At the Boltzmann equation in r2SCAN+U level, tetragonal CuMg30MnO32 (space group P4/mmm) shows a mean relative phonon linewidth at 300 K (BTE, r2SCAN+U) of 0.88 %. At the Boltzmann equation in r2SCAN+U level, tetragonal MgCoO2 (space group P4/mmm) (temperature: 300) shows a mean relative phonon linewidth at 300 K (BTE, r2SCAN+U) of 1.32 % and an off-diagonal share of the phonon thermal conductivity at 300 K in an r2SCAN+U BTE calculation of 1.11 %. At the Boltzmann equation in r2SCAN+U level, spinel cobalt gallate (temperature: 300) shows a mean relative phonon linewidth at 300 K (BTE, r2SCAN+U) of 1.54 % and an off-diagonal share of the phonon thermal conductivity at 300 K in an r2SCAN+U BTE calculation of 3.35 %. According to Boltzmann equation in r2SCAN+U, monoclinic ScV2O6 (space group Cm) (temperature: 300) has a mean relative phonon linewidth at 300 K (BTE, r2SCAN+U) of 3.06 %. According to Boltzmann equation in r2SCAN+U, orthorhombic Al2VO5 (space group Cmcm) has a mean relative phonon linewidth at 300 K (BTE, r2SCAN+U) of 8.81 %. At the Boltzmann equation in r2SCAN+U level, cubic In3VO6 (space group Ia-3) (temperature: 300, grain: 20) shows a mean relative phonon linewidth at 300 K (BTE, r2SCAN+U) of 4.86 % and an off-diagonal share of the phonon thermal conductivity at 300 K in an r2SCAN+U BTE calculation of 43.24 %. According to Boltzmann equation in r2SCAN+U, A-site-ordered perovskite YCu3Cr4O12 has a mean relative phonon linewidth at 300 K (BTE, r2SCAN+U) of 0.91 %. According to Boltzmann equation in r2SCAN+U, double perovskite Sr2FeSbO6 (space group P21/c) (temperature: 300) has a mean relative phonon linewidth at 300 K (BTE, r2SCAN+U) of 3.04 % and an off-diagonal share of the phonon thermal conductivity at 300 K in an r2SCAN+U BTE calculation of 19.62 %. At the Boltzmann equation in r2SCAN+U level, orthorhombic LaMoO3 (space group Pnma) (temperature: 300) shows a mean relative phonon linewidth at 300 K (BTE, r2SCAN+U) of 2.20 % and an off-diagonal share of the phonon thermal conductivity at 300 K in an r2SCAN+U BTE calculation of 7.15 %. According to Boltzmann equation in r2SCAN+U, Mg8Mn3O11 (space group R-3m) has a mean relative phonon linewidth at 300 K (BTE, r2SCAN+U) of 1.50 %. At the Boltzmann equation in r2SCAN+U+rVV10 level, trigonal TlMn2Cl6 (space group P-31m) (temperature: 300) shows a mean relative phonon linewidth at 300 K (BTE, r2SCAN+U) of 7.65 % and an off-diagonal share of the phonon thermal conductivity at 300 K in an r2SCAN+U BTE calculation of 39.78 %. At the Boltzmann equation in r2SCAN+U level, Rb2NiO2 (space group I4/mmm) shows a mean relative phonon linewidth at 300 K (BTE, r2SCAN+U) of 8.49 %. According to Boltzmann equation in r2SCAN+U, trigonal LaBiMn4O12 (space group P-31m) (temperature: 300) has a mean relative phonon linewidth at 300 K (BTE, r2SCAN+U) of 0.91 % and an off-diagonal share of the phonon thermal conductivity at 300 K in an r2SCAN+U BTE calculation of 4.00 %. At the Boltzmann equation in r2SCAN+U level, monoclinic Cu3SiO5 (space group C2/m) (temperature: 300) shows a mean relative phonon linewidth at 300 K (BTE, r2SCAN+U) of 3.02 % and an off-diagonal share of the phonon thermal conductivity at 300 K in an r2SCAN+U BTE calculation of 11.12 %. According to Boltzmann equation in r2SCAN+U+rVV10, rhombohedral MgFeBr4 (space group R-3m) has a mean relative phonon linewidth at 300 K (BTE, r2SCAN+U) of 5.53 %. At the Boltzmann equation in r2SCAN+U level, BaY2CoO5 (space group P21/c) (temperature: 300) shows a mean relative phonon linewidth at 300 K (BTE, r2SCAN+U) of 3.36 % and an off-diagonal share of the phonon thermal conductivity at 300 K in an r2SCAN+U BTE calculation of 23.70 %.